Computed values

Calculations on Co1 Rh1 Sn1 Ti1 (R3m) with r2SCAN meta-GGA (remark: doubtful: it includes the strain energy of another functional's geometry) yield a formation energy of -0.58 eV/atom.
Calculations on Cd2HgZnS4 (Pm) (-3% biaxial strain in the (001) plane) with SevenNet-l3i5+D3(BJ) (machine-learned potential) yield a strain energy per atom of 10.10 meV/atom and a ⟨σ_∥⟩ (tension positive) of -2.260 GPa.
Calculations on Ag1 Al1 Ir1 Ta1 (F-43m) with DFT-LDA yield a calculated E_g of 0.00 eV.
With PET-MAD-S 1.6 (machine-learned potential), we obtain for Ir10 Nb1 Zr1 (C2/m) a volume of 14.9 Å^3/atom.